DFT results

When hexagonal perovskite Ba<sub>3</sub>LaO<sub>9</sub>Ru<sub>2</sub> is calculated with MACE-MPA-0 (machine-learned potential), the formation energy is -2.3 eV per atom.
When KSb<sub>2</sub> (C2/m) is calculated with r²SCAN, the formation energy is -0.4 eV per atom.
When Mo<sub>2</sub>N<sub>3</sub>Ti (P-6m2) is calculated with PBE (remark: doubtful: it includes the strain energy of another functional's geometry), the formation energy is -0.8 eV per atom.
We ran BLYP on InScN2 (P3m1) and found that its formation energy is -1.0 eV per atom.
We ran PBE on BiGeS<sub>4</sub>Sb (I-4m2) and found that its formation energy is -0.2 eV per atom.
We ran WC on AlS<sub>3</sub>Y (Imma) (remark: doubtful: it includes the strain energy of another functional's geometry) and found that its formation energy is -1.6 eV per atom.
When SnSi2Ge3 (I-4m2) is calculated with r²SCAN (remark: doubtful: it includes the strain energy of another functional's geometry), the formation energy is 0.1 eV per atom.
We ran PBE on WVS2Te2 (P3m1) (remark: doubtful: it includes the strain energy of another functional's geometry) and found that its formation energy is -0.5 eV per atom.
When Pt<sub>3</sub>Se<sub>10</sub>Ti<sub>2</sub> (P-3m1) is calculated with LDA (remark: doubtful: it includes the strain energy of another functional's geometry), the formation energy is -0.7 eV per atom.
When NbO<sub>6</sub>PPb<sub>2</sub> (Pmm2) is calculated with LAK (remark: doubtful: it includes the strain energy of another functional's geometry), the formation energy is -1.9 eV per atom.
We ran LDA on ordered NbSe<sub>1.5</sub>Te<sub>0.5</sub> (P3m1) (remark: doubtful: it includes the strain energy of another functional's geometry) and found that its formation energy is -0.8 eV per atom.
When Ba<sub>4</sub>MgO<sub>15</sub>Zr<sub>5</sub> (Cmmm) is calculated with PBEsol (remark: doubtful: it includes the strain energy of another functional's geometry), the formation energy is -3.4 eV per atom.